First-principles data

| compound | case | method | remark | G(reactant complex) − G(separated reactants) at 25 °C [kJ mol⁻¹] | G(TS1) − G(separated reactants) for Si–O bond formation with H transfer at 25 °C [kJ mol⁻¹] | ΔG(INT) vs. separated reactants (adduct, 25 °C) [kJ mol⁻¹] | Gibbs free energy of TS2 (Si–O bond cleavage with H transfer) relative to the separated reactants at 25 °C [kJ mol⁻¹] | free energy of the product complex with respect to the isolated reactants at 25 °C [kJ mol⁻¹] |
|---|---|---|---|---|---|---|---|---|
| the aqueous cleavage of the Si-O bond of Si(CH3)(OH)2-OSiH3 (a cluster model of a low-k organosilicate) by H3PO4 with H3O⁺ | 3 further explicit waters, etchant at 1 mol/L, its parts already together, associative path | LC-ωPBE-D3(BJ)/SMD//B3LYP-D4 | this method missed its lab check | 17.7 | 81.8 | 75.7 | 78.3 | 38.9 |